Simulation summary

| Formula | Space group | System | Method | Electron work function [eV] |
|---|---|---|---|---|
| PtAgBi2 | P-3m1 | (10-10) surface, 11.5 Å film | optB88-vdW | 4.22 |
| CaAuInGa intermetallic | C2/m | (100) facet, slab thickness = 5.2 Å | PBEsol | 3.26 |
| VCoSi (vanadium cobalt silicide) | Pnma | (001) facet, slab thickness = 10.1 Å | PBEsol | 4.40 |
| Sr₂PdGa₃ intermetallic | P6̄m2 | (112̄0) facet, slab thickness = 8.7 Å | HSE06 | 3.28 |
| TiCoGe (titanium cobalt germanide) | - | (101̄0) thin film, ~10 Å thick, indexed on the ordered crystal's axes, outermost Co replaced by Pd | SOGGA | 4.78 |
| Hf₂IrPd intermetallic | C2/m | (001) facet, slab thickness = 19.9 Å | HSE06 | 4.24 |
| MnSnS₄ (manganese tin sulfide) | - | two-dimensional structure | PBEsol | 6.18 |
| In₃BiTe₄ (indium bismuth telluride) | I4/mmm | (100) facet, slab thickness = 12.5 Å | HISS | 4.46 |